Simulation summary

[PET-OMat-S (machine-learned potential)] Nb2C (space group Pnma): arithmetic mean of the Voigt and Reuss shear moduli = 97.90 GPa, modulus of elasticity (Hill average) = 256.6 GPa, isotropic Poisson ratio (VRH) = 0.311, longitudinal wave speed c_L in a polycrystal = 6.816 km s⁻¹, transverse sound velocity v_t of the polycrystalline aggregate = 3.573 km s⁻¹, θ_D from elastic constants = 490.4 K; vs experiment: NbC0.5 (alloy, rhombic): Debye temperature 662 K (calorimetric)
[SevenNet-l3i5 (machine-learned potential)] Co3CuMgY (space group R3m): arithmetic mean of the Voigt and Reuss shear moduli = 42.92 GPa, modulus of elasticity (Hill average) = 113.9 GPa, highest Γ-point phonon frequency of the simulation cell = 286.9 cm-1, energy of mixing ΔE_mix (reference states: MgYCu4 and MgYCo4, both in space group F-43m) = 13.28 meV atom⁻¹, isotropic Poisson ratio (VRH) = 0.327, longitudinal wave speed c_L in a polycrystal = 4.988 km s⁻¹
[MACE-MPA-0 (machine-learned potential)] GaGeMn2 (space group I4mm): arithmetic mean of the Voigt and Reuss shear moduli = 63.18 GPa, modulus of elasticity (Hill average) = 157.8 GPa, elastic modulus C11 = 172.7 GPa, elastic modulus C12 = 35.04 GPa, elastic modulus C13 = 87.47 GPa, elastic modulus C33 = 203.1 GPa
[DFT-PBEsol] Cl2CsK4O2Rb (space group P4/m): arithmetic mean of the Voigt and Reuss shear moduli = 11.59 GPa, modulus of elasticity (Hill average) = 29.16 GPa, highest Γ-point phonon frequency of the simulation cell = 282.8 cm-1, isotropic Poisson ratio (VRH) = 0.258, longitudinal wave speed c_L in a polycrystal = 3.565 km s⁻¹, transverse sound velocity v_t of the polycrystalline aggregate = 2.037 km s⁻¹
[PET-OMAD-S (machine-learned potential)] AlAs3In5P2Sb (space group Pm): arithmetic mean of the Voigt and Reuss shear moduli = 25.56 GPa, modulus of elasticity (Hill average) = 66.52 GPa, highest Γ-point phonon frequency of the simulation cell = 356.8 cm-1, energy of mixing ΔE_mix (reference states: In6P2As3Sb and Al6P2As3Sb, both in space group Pmm2) = 5.082 meV atom⁻¹, isotropic Poisson ratio (VRH) = 0.301, calculated Vickers hardness (empirical relation) = 3.860 GPa
[PET-OMat-S (machine-learned potential)] FeIrTa6 (space group Pm-3): arithmetic mean of the Voigt and Reuss shear moduli = 84.82 GPa, modulus of elasticity (Hill average) = 224.8 GPa, elastic modulus C11 = 386.7 GPa, elastic modulus C12 = 127.8 GPa, elastic modulus C44 = 63.50 GPa, highest Γ-point phonon frequency of the simulation cell = 261.5 cm-1
[MACE-MPA-0 (machine-learned potential)] Rh3Ti2Y (space group P4/mmm): arithmetic mean of the Voigt and Reuss shear moduli = 36.39 GPa, modulus of elasticity (Hill average) = 100.3 GPa, elastic modulus C11 = 185.1 GPa, elastic modulus C12 = 112.1 GPa, elastic modulus C13 = 108.5 GPa, elastic modulus C33 = 215.0 GPa
[PET-MAD-S 1.6 (machine-learned potential)] AgCdGaTe4Zn (space group Pm): arithmetic mean of the Voigt and Reuss shear moduli = 14.42 GPa, modulus of elasticity (Hill average) = 38.78 GPa, highest Γ-point phonon frequency of the simulation cell = 211.1 cm-1, energy of mixing ΔE_mix (reference states: AgCd2GaTe4 and AgZn2GaTe4, both in space group Pm) = -0.929 meV atom⁻¹, isotropic Poisson ratio (VRH) = 0.344, longitudinal wave speed c_L in a polycrystal = 3.265 km s⁻¹